Calculated properties

Au2Hf (I4/mmm), at 6 gigapascals by DFT (r2SCAN) -> density of states within about 0.2 eV of the Fermi level 0.463 states/eV per atom, mean Fermi velocity 3.216 10⁵ m/s